First-principles data

formula, system, method, remark, result
α-cristobalite SiO2(101) surface with 4.9 single silanol groups per nm², "band of the rock of CH3 bonded to C (the highest in wavenumber of 5 such; 3 modes per cell) at the reacting site after the step O-H* + Hf(OiPr)4 → O-Hf(OiPr)3* + iPrOH, in-plane cell area of 1.6 nm²", GGA-PBEsol, not checked against measurements; another conformer than in r2SCAN+rVV10; the product may have lower forms, "infrared intensity (per cell, field normal to the surface) 2.6 km/mol"
amorphous 2:1:2 indium-gallium-zinc oxide, "O atom (bonded to 3 In and 1 Zn; 3.20 Å from the defect) at interstitial H (charge +1; as a hydroxyl; nearest metals Zn at 2.5 Å, Zn at 2.6 Å, In at 2.8 Å, In at 2.8 Å and In at 3.2 Å)", HSE06 on r²SCAN geometries, such values missed their lab check; a learned potential made the glass; includes a lasting rearrangement of the glass, quadrupole coupling C_Q of ¹⁷O -2.90 MHz
"perovskite BaTiO3:Sc,Nb (1 Sc_Ti + 1 Nb_Ti per 8 f.u.)", "most stable configuration found, fully relaxed cell, monoclinic Cm, pseudocubic a ≤ b ≤ c, monodomain, constant strain, T = 0 K", LDA, "the same calculation in r2SCAN+rVV10 missed its lab check; seems to include a switch that may be irreversible; the cell is polar, so this may be a frozen ferroelectric's response", "permittivity between fields of ±1 MV/cm (along b) 189; polarization induced by 1 MV/cm (along b, in the stiffer sense) 6.20 μC/cm²; energy density stored at 1 MV/cm (along b, in the stiffer sense) 2.83 J/cm³; polarization induced by 1 MV/cm (along b, in the softer sense) 27.14 μC/cm²; energy density stored at 1 MV/cm (along b, in the softer sense) 2.97 J/cm³"
"(Sr, Zr) co-substituted perovskite BaTiO3 (4 Sr on Ba sites and 4 Zr on Ti sites per 8 formula units)", "one special quasirandom structure, stress-free geometry, space group P1, pseudocubic a ≤ b ≤ c, mechanically clamped single domain at 0 K", r²SCAN+rVV10 with PBEsol's Born charges and ε∞, "this method missed its lab check; the cell is polar, so this may be a frozen ferroelectric's response", mean static permittivity 60.9; static permittivity along a 63.1; static permittivity along b 62.8; static permittivity along c 56.7
hexagonal GaN, "K_Ga center, charge 0, spin 1, about Cs symmetry, nucleus: Ga with 4 N at 1.92 to 1.96 Å, 1.96 Å from the atom with the most spin, mean of 2 alike", PBEsol on HSE06 geometries, -, quadrupole coupling eQVzz/h of ⁶⁹Ga 14.4 MHz; net spin on the atom (in its Voronoi cell) -0.001 electrons
the gas-phase protolysis Ta(CH3O)5 + HI → Ta(CH3O)4I + CH3OH, -, PBE0-D3(BJ)//ωB97X-D3(BJ), the same calculation in ωB97M-V missed its lab check on transition metals' reaction enthalpies, reaction enthalpy at 298 K -31.5 kJ/mol
gas-phase dissociative ionization e⁻ + BMe2(CH2SiMe3) → BMe(CH2SiMe3) + CH3⁺ + 2 e⁻, -, ωB97M-V//ωB97X-D3(BJ), not checked against measurements, thermochemical threshold energy at 0 K 14.22 eV
reaction Ru(hfac)2(CO)2* + O* → Ru(CF3C(O)CC(CF3)O)(hfac)(CO)2* + OH* on Ru(0001) precovered with 5.0 O per nm², "1.59 nm² cell, hfac: hexafluoroacetylacetonate", optB88-vdW//rev-vdW-DF2, the same calculation in rev-vdW-DF2 missed its lab check on clean surfaces' barriers, activation barrier from the separately adsorbed reactants 1.99 eV